DFT results

According to PBEsol+SOC, MnCo2InN (P4/mmm) has an electronic density of states near the Fermi level (within about 0.2 eV) of 1.199 states/eV per atom, a maximum site-projected spin moment of 1.423 μ_B and a largest magnitude of the atomic orbital moment μ_L of 0.040 μ_B.

According to GGA-PBEsol, La₃O₃Se (R3̄) (remark: doubtful: the gap is so narrow that the bands may be crossed or inverted) has a theoretical band gap of 0.05 eV.

According to GGA-PBEsol, Co₃Ni₃Ru₂Ta₂Ti₂ (Cm) has a ΔE_f of -0.26 eV per atom.

At the PET-OMAD-S (machine-learned potential) level, In4SSe5 (C2/m) shows a wavenumber of the lowest-lying optical phonon at the Brillouin zone centre (negative if imaginary) of -60.23 1/cm.

According to r²SCAN, ZrAl3-type Pd3In (I4/mmm) (+1.5% uniaxial strain along [001]) has an average transverse strain of -0.638 %.

According to BEEF-vdW, AuMoPt (Cmmm) has an electronic density of states near the Fermi level (within about 0.2 eV) of 0.751 states/eV per atom.

According to GGA-PBEsol, MgMnO₆Te (P312) (at 6 GPa) (remark: not the ground state) has a magnetization M of 0.33 Bohr magnetons per atom.

According to PET-OMat-S (machine-learned potential), TaCo6Ti5 (Cmmm) has a modulus of rigidity (Hill average) of 60.28 GPa, a polycrystalline Young's modulus (Hill) of 160.7 GPa, a Hill-averaged Poisson ratio of 0.333, a polycrystalline longitudinal elastic wave velocity v_l of 5.518 km/s, a transverse sound velocity v_t of the polycrystalline aggregate of 2.759 km/s and a θ_D from the mean sound velocity of 386.8 K.

In the lab, CaSiO3 (wollastonite, P-1) shows a longitudinal speed of sound of 7.48 km/s, a transverse speed of sound of 4.26 km/s and a Debye temperature of 594 K (from elastic constants). At the MACE-MPA-0 (machine-learned potential) level, cubic CaSiO3 perovskite (Pm-3m) shows a polycrystalline longitudinal elastic wave velocity v_l of 10.46 km/s, a transverse sound velocity v_t of the polycrystalline aggregate of 6.416 km/s and a θ_D from the mean sound velocity of 1001 K.

At the r2SCAN+D3(BJ) level, Hf₃SSeTe₄ (P3m1) (-0.8% biaxial strain in the (0001) plane) shows an atomic volume of 28.0 Å³ per atom.

According to r²SCAN, Ge₂LaTa₂ (I4/mmm) (-0.75% biaxial strain in the (100) plane) has an electronic density of states near the Fermi level (within about 0.2 eV) of 0.297 states/eV per atom, an energy difference ΔE with respect to the unstrained lattice of 1.158 meV per atom and an average in-plane stress (tensile positive) of -1.067 GPa.

At the r²SCAN level, MgPd5 (R32) shows an atomic volume of 15.2 Å³ per atom.

According to r2SCAN-L, A15 Ti3Ir (Pm-3n) (+0.75% uniaxial strain along [110]) (remark: doubtful: the cells may differ in a second way, such as a distortion that only some of them made, so their differences needn't come from the stated change) has an electronic density of states near the Fermi level (within about 0.2 eV) of 1.277 states/eV per atom.

At the GGA-PBEsol level, Bi₄Hf₅ (I4/m) shows a wavenumber of the lowest-lying optical phonon at the Brillouin zone centre (negative if imaginary) of 34.28 1/cm.

At the PET-OMat-S (machine-learned potential) level, Bi₂NiTi₆ (P6̄2m) (remark: without LO-TO splitting) shows a highest Γ-point phonon frequency of 278 1/cm.

According to SevenNet-l3i5 (machine-learned potential), Re₅Si (Cmmm) (on the lattice of Re5Ga) has a bulk modulus K of 274 GPa.

At the rev-vdW-DF2 level, CrPTe₃ (C2/m) (+1% biaxial strain in the (001) plane) shows a first-shell Cr bond distance (max.) of 2.724 angstrom and a strain component in the direction normal to (001) of -0.966 %.

At the HSE level, B₂Ni₃ (Immm) shows a theoretical band gap of 0.00 eV.

According to PET-OMat-S (machine-learned potential), NbRu₂Ti₃ (P4/mmm) has a wavenumber of the lowest-lying optical phonon at the Brillouin zone centre (negative if imaginary) of 106.1 1/cm.

According to r²SCAN, EuFSbZn (P4/nmm) has a R at 589 nm of 28.12 %, an index of refraction n for 589 nm light of 3.204, an optical constant k at λ = 589 nm of 0.396, an index of refraction n for 193 nm light of 0.696 and an optical constant k at λ = 193 nm of 1.782.

At the LDA level, delafossite PdCoO2 (R-3m) (-2% uniaxial strain along [0001]) shows an electronic density of states near the Fermi level (within about 0.2 eV) of 0.207 states/eV per atom and an average band velocity magnitude at E_F of 4.264 10⁵ m/s.

At the r²SCAN level, Ga4SnSb2Te (Fmm2) (Fmm2 order) shows a density of 5.422 g/cm^3, an average nearest-neighbor distance of 2.642 angstrom, a unit-cell edge length a of 8.718 angstrom, a unit cell dimension b of 26.14 angstrom and a length of lattice vector c of 12.40 angstrom.

According to HSE, Ba₂HfO₄ (I4/mmm) has an atomic volume of 16.5 Å³ per atom.

According to GAM, Ce2N2Cl5 (Cmmm) has a theoretical band gap of 0.00 eV.